DFT results

r2SCAN meta-GGA predicts that NaAu3Hf2O6 (space group C2/m) has a volume of 14.6 Å^3/atom.

r2SCAN meta-GGA predicts that Pa₂Si₂O₉ (space group Pmmn, No. 59) has a bulk modulus B0 of 111 GPa.

r²SCANh, of the electrons alone, at long wavelengths gives KHI₂ (space group I4/mcm, No. 140) a birefringence of 0.262 and an index of refraction (n) of 1.811.

r2SCAN meta-GGA predicts that the CrVN₂ (202̄1) surface (space group P3̄m1, No. 164) has a surface energy σ of 2.35 J m-2.

r2SCAN meta-GGA predicts that LaPt (space group Cmcm, No. 63) has a calculated energy band gap of 0.00 eV. As measured, it has a band gap of 0 eV (a metal, no gap).

r2SCAN meta-GGA predicts that Li3Pd2CuH9 (space group P-3m1) has a modulus of elasticity in shear of 42 GPa and a Young's modulus (Y) of 109 GPa.

Boltzmann equation in r²SCAN gives 6H-rubidium magnesium hydride (temperature: 300) a κ_lat along the lowest-conductivity axis (T = 300 K, r²SCAN) of 6.72 W m-1 K-1, a r2SCAN anisotropy ratio (max/min) of the lattice thermal conductivity κL at 300 K of 1, a mean fractional phonon linewidth ⟨Γ/ω⟩ at T = 300 K from r²SCAN of 2.7 % and a r2SCAN BTE coherent share of κ_lat at 300 K of 4.00 %.

r2SCAN meta-GGA predicts that FeCo₆Ni₃ (space group P4/mmm, No. 123) has a ΔEf of 0.00 eV atom⁻¹.